Calculated properties

compound  space group  theory  maximum ρλ over the transport axes [×10⁻¹⁶ Ω m²]
tetragonal La₂MgNi₃Ge₄  P4̄m2, No. 115  r2SCAN  34.4
orthorhombic Ti₅Nb₅P₆  Amm2, No. 38  r2SCAN  31.4
tetragonal Ca₄SiP  P4/mmm, No. 123  r2SCAN  33.3
Ac2RhSi3  Fmmm  r2SCAN  68.2